First-principles data

Ru3Sc2Si3Zr in Amm2 / r²SCAN / electrons per atom (filled shells, Sc 3d): 1.9 / band centre from the Fermi level (filled shells, Sc 3d): -2.35 eV / electrons per atom (filled shells, Zr 4d): 3.1 / band centre from the Fermi level (filled shells, Zr 4d): -2.74 eV / electrons per atom (filled shells, Ru 4d): 7.4 / band centre from the Fermi level (filled shells, Ru 4d): -2.69 eV
ClCsO2Se in P21/m / r²SCAN / electrons per atom (filled shells, O 2p): 4.8 / band centre from the valence band top (filled shells, O 2p): -2.23 eV
Zn2In3Ga9 in Immm / r²SCAN / electrons per atom (filled shells, Ga 4s): 1.2 / band centre from the Fermi level (filled shells, Ga 4s): -5.92 eV / electrons per atom (filled shells, Ga 4p): 2.1 / band centre from the Fermi level (filled shells, Ga 4p): -3.97 eV
B2Mn6Si in Immm / r²SCAN / electrons per atom (filled shells, Mn 3d): 5.8 / band centre from the Fermi level (filled shells, Mn 3d): -2.74 eV / electrons per atom (filled shells, Si 3p): 3.2 / band centre from the Fermi level (filled shells, Si 3p): -4.64 eV / electrons per atom (filled shells, B 2p): 2.8 / band centre from the Fermi level (filled shells, B 2p): -4.72 eV